Co$_{5}$Fe$_{4}$ [I4/mmm, No. 139] by r²SCAN (remark: doubtful: it relaxed to a cell whose proportions differ from the given one's by over 8%) → density of states N(E) averaged over approximately E$_{F}$ ± 0.2 eV 0.729 states/eV per atom, spin polarization near E$_{F}$ -65.86 %, c$_{11}$ 339.9 GPa, c$_{12}$ 127.3 GPa, c$_{13}$ 147.0 GPa, c$_{33}$ 219.9 GPa
NiTa [P4/nmm, No. 129] by vdW-DF → density of states N(E) averaged over approximately E$_{F}$ ± 0.2 eV 0.580 states/eV per atom, Fermi velocity averaged over the Fermi surface 4.306 10⁵ m/s
Ni8Sn [I4/mmm] by r²SCAN → density of states N(E) averaged over approximately E$_{F}$ ± 0.2 eV 1.073 states/eV per atom, spin polarization near E$_{F}$ -64.76 %, maximum spin magnetic moment on a single atom 0.638 μB
Pd$_{3}$Sr$_{2}$Ge [R$\bar{3}$m, No. 166] by rMS-RPBEl → density of states N(E) averaged over approximately E$_{F}$ ± 0.2 eV 0.455 states/eV per atom
Bi$_{2}$Ru$_{2}$ZrHf [P$\bar{4}$m2, No. 115] by r2SCAN+SOC → density of states N(E) averaged over approximately E$_{F}$ ± 0.2 eV 1.176 states/eV per atom
OsB [Immm, No. 71] by vdW-DF-C09 → density of states N(E) averaged over approximately E$_{F}$ ± 0.2 eV 0.227 states/eV per atom, Fermi velocity averaged over the Fermi surface 7.836 10⁵ m/s
MgLaScCd [F-43m], -1% uniaxial strain along [100] by HSE06 → density of states N(E) averaged over approximately E$_{F}$ ± 0.2 eV 0.853 states/eV per atom, Fermi velocity averaged over the Fermi surface 3.101 10⁵ m/s, strain energy per atom 0.616 meV/atom, uniaxial stress (tension positive) -0.726 GPa
Zn$_{3}$LaMg$_{4}$ [P4/mmm, No. 123] by HSE06 → density of states N(E) averaged over approximately E$_{F}$ ± 0.2 eV 0.560 states/eV per atom
Ir$_{2}$NbZr$_{2}$ [Immm, No. 71] by GGA-PBEsol (remark: doubtful: the average over energy may be far from the value at the Fermi level itself, and can even change the other way) → density of states N(E) averaged over approximately E$_{F}$ ± 0.2 eV 0.904 states/eV per atom
Cu$_{3}$Ti$_{3}$SiGe$_{2}$ [P$\bar{6}$2m, No. 189], keeping the Sc$_{3}$Cu$_{3}$SiGe$_{2}$ lattice by r²SCAN → density of states N(E) averaged over approximately E$_{F}$ ± 0.2 eV 0.888 states/eV per atom
Cu$_{3}$PSe$_{4}$ [P$\bar{4}$3m, No. 215], (001)-plane biaxial strain: +1% by LDA → density of states N(E) averaged over approximately E$_{F}$ ± 0.2 eV 0.378 states/eV per atom
InTi$_{2}$N [R$\bar{3}$m, No. 166] by HSE06 → density of states N(E) averaged over approximately E$_{F}$ ± 0.2 eV 0.363 states/eV per atom, Fermi velocity averaged over the Fermi surface 3.425 10⁵ m/s
LaNiGe3 [I4mm] by mBEEF → density of states N(E) averaged over approximately E$_{F}$ ± 0.2 eV 0.235 states/eV per atom
Pt$_{2}$TaSSe$_{5}$ [P3m1, No. 156], (0001)-plane biaxial strain: -0.8% by r2SCAN+D3(BJ) → density of states N(E) averaged over approximately E$_{F}$ ± 0.2 eV 0.235 states/eV per atom, strain energy per atom 1.458 meV/atom, average in-plane stress (tensile positive) -1.389 GPa
Ga$_{2}$RhZn$_{3}$ [Immm, No. 71] by optB86b-vdW → density of states N(E) averaged over approximately E$_{F}$ ± 0.2 eV 0.346 states/eV per atom
LiNi2P2 [I4/mmm], +4.5% biaxial strain in the (001) plane by r2SCAN+rVV10 → density of states N(E) averaged over approximately E$_{F}$ ± 0.2 eV 0.492 states/eV per atom